Simulation summary

At the PBEsol level, Ti at the Σ5 (001) twist grain boundary in fcc Cu (one solute atom per 0.64 nm²) (remark: the same calculation in r2SCAN missed its lab check) shows a segregation energy from a substitutional site in bulk Cu (negative if bound) (most stable site) of -0.29 eV.
At the PBEsol level, W at the coincidence interface of Cu(111) with bcc Ta(110) (one solute atom per 0.78 nm², matched at 14:10 surface cells, rotated by 10.2°, Ta strained by 3.1% and -2.7%) (remark: not checked against measurements; an idealized interface, with no sites tried inside the Ta) shows a segregation energy from a substitutional site in bulk Cu (negative if bound) (most stable site) of -1.12 eV.
At the r²SCAN level, Cl at the coincidence interface of Cu(111) with Ta-terminated WC-type TaN(0001) (most stable interstitial site, one solute atom per 0.66 nm², matched at 4:3 surface cells, rotated by 30°, TaN strained by -0.6% and -0.6%) (remark: not checked against measurements; an idealized interface, with no sites tried inside the TaN) shows a segregation energy from a substitutional site in bulk Cu (negative if bound) of 0.60 eV.
At the RPBE level, Sn segregant at the O-terminated Cu(111)/SiO2(0001) coincidence interface (SiO2 as α-quartz) (interfacial solute density of one atom per 0.66 nm², 4:1 surface cells in coincidence at 0°, SiO2 side strained by 2.8% and 2.8%) (remark: not checked against measurements; an idealized interface, with no sites tried inside the SiO2) shows a segregation energy from a substitutional site in bulk Cu (negative if bound) (most stable site) of -0.48 eV.